Q: What does r²SCAN+rVV10 give for the lithium magnesium tin sulfide Li2MgSnS4 in #31?
A: The density ρ is 2.70 g/cm³, the formation energy with respect to competing phases is 6 meV per atom and the energy of cohesion is 3.82 eV per atom.

Task: estimate the r2SCAN meta-GGA result for CdRbBrCl2 in #65.
Answer: density ρ 3.90 g/cm³, formation energy with respect to competing phases 26 meV per atom and energy of cohesion 2.79 eV per atom